DFT results

LDA gives CsRb3Ba4As2Sb2 (I4mm) (remark: doubtful: it includes the strain energy of another functional's geometry) a ΔH_mix relative to Cs2Ba2AsSb (P4mm) and Rb2Ba2AsSb (P4mm) of 0.220 meV per atom.
PBEsol predicts that Cs3RbBa4As2Sb2 (I4mm) has a ΔH_mix relative to Cs2Ba2AsSb (P4mm) and Rb2Ba2AsSb (P4mm) of 0.193 meV per atom.